DFT results

| Formula | Space group | Case | Method | Result |
|---|---|---|---|---|
| Ti2Cl3I3 | Amm2 | -1% uniaxial strain along [100] | PBE+D3(BJ) | magnetization M 0.04 Bohr magnetons per atom |
| 51R-SiC | R3m | +2% biaxial strain in the (0001) plane | SevenNet-0 (machine-learned potential) | E(ε) − E(0) 12.08 meV atom⁻¹; direction-averaged in-plane stress σip (positive for tension) 8.938 GPa |
| As1 In2 P1 | P3m1, trigonal | - | RPBE | lowest optical-branch frequency at the BZ center (negative for an imaginary mode) 37.83 1/cm |
| Al2Sc2InGa2N7 | Imm2 | - | r2SCAN meta-GGA | harmonic average of the effective mass of holes over crystal directions 0.521 m_0 |